Calculated properties

Si, tellurium-vacancy complex (Te$_\text{Si}$–v$_\text{Si}$), charge -1, spin 1/2, about Cs symmetry, nucleus: Si with 4 Si at 2.36 Å, 4.0 Å from the atom with the most spin, mean of 2 alike
functional: HSE06
remark: the isotropic part lacks core polarization
²⁹Si A-tensor principal component of least magnitude: -9.14 MHz
intermediate-magnitude principal value of the ²⁹Si hyperfine tensor: -9.32 MHz
largest-magnitude principal component of A(²⁹Si): -15.0 MHz

InGaZnO4 (P2/m), interstitial O, Ga and Zn ordered in rows, charge -1, spin 1/2, about Cs symmetry, nucleus: Ga with 5 O at 1.90 to 1.94 Å, 1.92 Å from the atom with the most spin
functional: PBEsol on HSE06 geometries
remark: this charge is never the stable one; the state is in doubt
C$_Q$(⁶⁹Ga): 16.4 MHz
spin density integrated over the atom's Voronoi cell: 0.000 electrons

polar Pca2₁ phase of HfO$_2$ with 9.38 cat.% Sr and compensating vacancies on 4.69% of O sites, fully relaxed Hf$_{29}$Sr$_3$O$_{61}$ supercell, one special quasi-random structure
functional: HSE06
remark: the polar phase is strongly distorted
mean static relative permittivity at constant strain: 35.1
κ along the long axis a (static, fixed strain): 23.8
clamped static relative permittivity along b: 32.8
static dielectric constant parallel to the polarization axis c at constant strain: 48.7

zinc-blende GaAs (F-43m), interstitial N, charge -1, no free-carrier scattering
functional: HSE06 (partly with r2SCAN force constants) + T-matrix and Boltzmann transport
remark: the same calculation in r2SCAN missed its lab check on dopants that give free carriers; the defect's scattering is probably a little low; from a small supercell, whose images affect the defect strongly; rough, as an atom is too loosely held to be harmonic
threshold defect concentration (10% decrease in lattice thermal conductivity κ$_{lat}$, 300 K): 3.4e+18 per cm³
threshold defect concentration (50% decrease in lattice thermal conductivity κ$_{lat}$, 300 K): 6.8e+19 per cm³

Mg/Hf co-doped zinc-blende GaN (12.5% Mg and 12.5% Hf, as fractions of cation sites), fully relaxed Ga$_{36}$Mg$_6$Hf$_6$N$_{48}$ supercell, one special quasi-random structure
functional: r2SCAN
remark: the same calculation in HSE06 missed its lab check
calculated energy gap (counting any defect levels): 2.12 eV

aqueous conversion of [Zr(H3SiO4)(OH)(H2O)6]²⁺ (dodecahedral, singlet, ligand bound by 1 O, protonated at O ×3) to [Zr(H3SiO4)(OH)(H2O)5]²⁺ (pentagonal bipyramidal, singlet, ligand bound by 1 O, protonated at O ×3), balanced by liquid water; ligand, in any protonation state: silicate
functional: ωB97M-V/SMD//B3LYP-D4 with no outer waters
remark: not checked against measurements
ΔG°(25 °C): -3.5 kJ/mol

Cl solute at the hcp Ru Σ7 (0001) twist grain boundary, one impurity atom per 1.33 nm²
functional: PBEsol
remark: only its sign in r2SCAN was checked against measurements
change in ideal work of separation per segregant atom, Rice-Wang thermodynamic model, segregant at its most favourable site on either fracture surface (negative if embrittling): -4.88 eV

the gas-phase dissociative electron attachment e⁻ + CH2FCH2 → C2H4 + F⁻, parent molecule: 2-fluoroethyl radical
functional: PBE0-D3(BJ)//ωB97X-D3(BJ)
remark: not checked against measurements
thermochemical threshold at 0 K: -1.07 eV

HfF$_4$(100) facet, reaction Hf(acac)3* + F* + Hacac(g) → Hf(acac)4* + HF(g) at a top Hf atom (originally bonded to 6 F), surface unit cell of 1.52 nm²
functional: RPBE//r2SCAN+rVV10
remark: not checked against measurements; a state may be metastable; crowded by its periodic images
reaction energy of ligand uptake: 1.94 eV

antipolar orthorhombic (Pbca) HfO2 with Ca on 3.12% of the cation sites and compensating vacancies on 1.56% of the O sites, clamped to the polar phase's (001) plane at -1% biaxial strain, in its own lowest orientation, one quasi-random Hf31CaO63 cell
functional: HSE06 on r2SCAN+rVV10 geometries
remark: not checked against measurements
highest occupied energy level vs. that of the ferroelectric Pca2_1 film, aligned on the anions: -0.10 eV
conduction band minimum relative to that of the polar Pca21 film (aligned at the anions): 0.10 eV

bond scission of adsorbed PF$_2$O that gives PFO* and F* on rhodium (111)
functional: optB88-vdW//rev-vdW-DF2
remark: the same calculation in rev-vdW-DF2 missed its lab check
transition-state energy relative to the adsorbed reactant: 1.20 eV

polar Pca2₁ phase of Hf$_{0.5}$Zr$_{0.5}$O$_2$ with 12.5 cat.% La and compensating vacancies on 3.12% of O sites, Hf$_{14}$Zr$_{14}$La$_4$O$_{62}$ SQS (one configuration), (111) film, in-plane strain 0% biaxial, single domain, long axis labelled 1, polarization axis labelled 3 with its sense taken from the fluorite parent
functional: PBEsol
remark: not checked against measurements
stiffness matrix element C44: 67 GPa
stiffness matrix element C55: 58 GPa
stiffness matrix element C66: 74 GPa

anatase polymorph of TiO$_2$ with substitution of 1 Ti by Al and 1 O by Cl in every 8 formula units, lowest-energy config. found, stress σ = 0, s.g. P1
functional: r2SCAN+rVV10
remark: not checked against measurements
effective co-ordination number of aluminum: 5.2
maximum Al displacement from the ideal position: 0.20 angstrom
maximum O displacement from the ideal position: 0.27 angstrom
maximum Cl displacement from the ideal position: 0.62 angstrom

hydrolytic splitting of the Ge–Ge bond of the Ge model cluster GeH$_2$(GeH$_3$)-GeH$_3$ in water with the help of H$_3$PO$_4$, microsolvated by 3 additional H2O, c(etchant) = 1 mol/L, direct path without an adduct
functional: LC-ωPBE-D3(BJ)/SMD//B3LYP-D4
remark: this method missed its lab check; ωB97M-V's barriers for Ge and SiGe are far above those from measured etch rates
overall free-energy barrier ΔG‡ (25 °C, largest climb from the reactants or any earlier minimum): 190.3 kJ/mol
log₁₀(k$_{TST}$/s⁻¹) per bond (25 °C, [etchant] = 1 M): -20.5

half-Heusler MgNiBi (F-43m)
functional: RPBE + Boltzmann transport
remark: the same calculation in r2SCAN missed its lab check
electron-phonon resistivity ρ$_e$-ph at T = 295 K: 11.4 μΩ·cm
electron-phonon resistivity ρ$_e$-ph at T = 373 K: 14.7 μΩ·cm
electron-phonon resistivity ρ$_e$-ph at T = 673 K: 27.3 μΩ·cm

bare NiAl(110), Cl atom (bonded to Hf, and to Al of the surface; one of 4 alike) of intact adsorbed HfCl4, coverage 1.08 per nm²
functional: r2SCAN on r2SCAN+rVV10 geometries
ground-state Bader charge of Cl: -0.71 e
net Bader charge of the core-ionized chlorine atom, core-hole charge included: -0.06 e
increase in the adsorbate's Bader electron population with the core hole (an overestimate of the charge transfer): 0.53

polar orthorhombic ZrO$_2$ (space group 29) with a cation-site Sn fraction of 25%, stress-free, one Zr$_{24}$Sn$_8$O$_{64}$ SQS, monodomain, 1 = long axis, 3 = polarization direction with fluorite as the nonpolar reference
functional: r2SCAN
remark: not checked against measurements
stiffness matrix element C44: 82 GPa
stiffness matrix element C55: 28 GPa
stiffness matrix element C66: 91 GPa

gas-phase electron-impact dissociative ionization e + TaCl$_4$(NC$_4$H$_8$) → TaCl$_3$(NC$_4$H$_8$)⁺ + Cl + 2e, ligand: pyrrolidino
functional: r2SCAN-D4//ωB97X-D3(BJ)
remark: not checked against measurements
thermochemical threshold at 0 K: 10.14 eV

Cl-passivated Si$_{0.5}$Ge$_{0.5}$(001)-(2×1) strained to the Si lattice constant (−2.0%), reaction H2(g) + Cl* → H* + HCl(g) (exchange with a surface group; the two bonds swap partners) at a surface Si atom, surface cell area 2.36 nm²
functional: r2SCAN+rVV10
remark: one random arrangement of the alloy
d(H-Si) of the new bond, product: 1.49 angstrom

Y$_5$Pd$_2$In$_4$ (Pbam, #55), r2SCAN cell and atomic positions, with b > a > c
functional: PBEsol
ρ₀λ product along a (constant mean free path approximation): 28.9 ×10⁻¹⁶ Ω m²
resistivity–mean free path product for transport along b, constant-λ approximation: 40.1 ×10⁻¹⁶ Ω m²
resistivity–mean free path product for transport along c, constant-λ approximation: 15.1 ×10⁻¹⁶ Ω m²
resistivity times electron mean free path (same λ for all states, from the directional mean of the conductivity): 23.9 ×10⁻¹⁶ Ω m²

gas-phase dissociation PH2Ph → PH2 + Ph
functional: ωB97M-V//ωB97X-D3(BJ)
remark: not checked against measurements
D_0: 3.54 eV

reaction P2* → 2 P* on Si-terminated MnP-type RhSi(011) (axes b < a < c)
functional: r2SCAN+rVV10//rev-vdW-DF2
remark: the same calculation in rev-vdW-DF2 missed its lab check
transition-state energy relative to the adsorbed reactant: 0.40 eV

bare C54-phase TiSi$_2$(001), reaction Hf(NMe2)4 → C8H23HfN4* + H* (by C-H scission; Hf(NMe2)4 = tetrakis(dimethylamido)hafnium) at a full inhibitor layer of 3-hexyne (bound by hexyne → C6H9* + H*; 2.6 per nm²), 1.57 nm² surface unit cell
functional: r2SCAN+rVV10
remark: the slab has a lower form
transition-state C–H distance (reacting atoms): 2.13 angstrom
transition-state H–Ti distance (reacting atoms): 1.92 angstrom
transition-state C–Si distance (reacting atoms): 3.68 angstrom

hydroxylated α-Al2O3(0001), with 15.3 bridging OH per nm², reaction O-H* + SiMe3(NHSiMe3) → O-SiMe3* + SiMe3(NH2) (first ligand exchange), 1.37 nm² cell
functional: HSE06-D3(BJ)//r2SCAN+rVV10
remark: r2SCAN+rVV10 missed its lab check on barriers
activation barrier from the adsorbed state: 2.18 eV
E$_{TS}$ relative to separated reactants: 1.23 eV
reverse activation energy from the adsorbed products: 2.40 eV
E$_a$,overall incl. desorption (largest energy increase from any state to a later one): 2.18 eV

the gas-phase dissociative electron attachment e⁻ + ZnMe(NEtMe) → ZnMe⁻ + NEtMe
functional: B2GP-PLYP-D3(BJ)//ωB97X-D3(BJ)
remark: not checked against measurements
thermochemical threshold at 0 K: 2.26 eV

hydroxylated (101) surface of α-cristobalite SiO$_2$, 4.9 OH nm⁻², all single silanols, reaction O-WF5* + AlHMe2 → O-WHF4* + AlMe2F (ligand swap with a co-reactant; following O-H* + WF6 → O-WF5* + HF; the grafted W is bonded to one O of the surface), surface cell area 1.63 nm²
functional: r2SCAN+rVV10
d(W-H) of the new bond, product: 1.70 angstrom

TaB2 (P6/mmm), Co on B's site
functional: r2SCAN
remark: not checked against measurements; the ideal crystal is unstable in this method
heat of solution of cobalt (references: bulk Co and bulk B): -0.51 eV

an O vacancy near the interface of amorphous HfO2 on amorphous InGa3Zn2O8, 6.3 Å into the amorphous InGa3Zn2O8 from interface 1, at a site bonded to 2 Ga + 1 In, Fermi level at the VBM of amorphous InGa3Zn2O8, against O2 molecules
functional: HISS
remark: one site in one model; not checked against measurements
defect formation energy E$_f$ for q = +1: 2.11 eV
defect formation energy E$_f$ for q = 0: 3.80 eV

hcp Ru(0001) / C40 TaSi2(0001) junction, bottom → top, 3:1 surface cells, ε$_{max}$ = 1%, close-packed rows ∥
functional: r2SCAN
remark: this method missed its lab check; an idealized interface
Ru/TaSi$_2$ work of adhesion, Ru lower and TaSi$_2$ upper: 5.33 J m-2

substrate-free film of 16 cation planes cut parallel to (210) from a halite-type MgO crystal (Fm-3m), 2×1 supercell, 4 H$_2$O adsorbed on each surface per 39 Å² cell
functional: r2SCAN on r2SCAN+rVV10 geometries
remark: the same calculation in r2SCAN+rVV10 missed its lab check
γ$_{surf}$ (mean of both faces, relative to the crystal and free H2O at 0 K): -0.60 J m-2
E$_{ads}$ per H$_2$O on the clean slab (negative if exothermic): -1.507 eV

the gas-phase dissociative electron attachment e⁻ + LaCl3(OMe2) → LaCl2(OMe2)⁻ + Cl
functional: PBE0-D3(BJ)//ωB97X-D3(BJ)
remark: not checked against measurements
thermochemical threshold at 0 K: 4.93 eV

gaseous SiS, name: silicon monosulfide
functional: ωB97M-V without VV10//ωB97X-D3(BJ)
magnitude of the dipole moment: 1.94 D